Simulation summary

Ba₈Bi₄F₂O(101) slab in I4/mmm, outermost layer half a plane of BaO, subsurface Ba, from the bulk band edges by r2SCAN+rVV10 => EA 1.93 eV